Calculated properties

MgZn3O4 (Pmn21), (100) surface, ending in Zn2O2 over MgZnO2, from the bulk band edges by hybrid DFT (HSE06) → ionization potential (IP) 7.3 eV
Hf3GeO8 (P-43m, #215), (1 0 0) facet, 2 O termination above HfGe, from the bulk band edges by hybrid DFT (HSE06) → ionization potential (IP) 8.7 eV
MnZr(BO3)2 (R-3, #148), (0001) facet, a half layer of Mn termination above BO3, from the bulk band edges by hybrid DFT (HSE06) → ionization potential (IP) 5.7 eV
Ba6SnNb4O18 (R-3m), (10-17) surface, ending in half a plane of O over Sn, from the bulk band edges by hybrid DFT (HSE06) → ionization potential (IP) 6.7 eV
BaCaGaF7 (P2/c, #13), (0 0 1) facet, 3 F termination above Ba, from the bulk band edges by hybrid DFT (HSE06) → ionization potential (IP) 8.8 eV
HfP2O7 (Pa-3), (100) surface, ending in O over P, from the bulk band edges by hybrid DFT (HSE06) → ionization potential (IP) 10.9 eV
Ba4Y2Fe2O11 (Pmc21), (110) surface, ending in O over 2 O, from the bulk band edges by r2SCAN+U → ionization potential (IP) 4.6 eV
CuNbF6 (Fm-3m, #225), (1 1 1) facet, a half layer of Cu termination above 3 F, from the bulk band edges by hybrid DFT (HSE06) → ionization potential (IP) 5.9 eV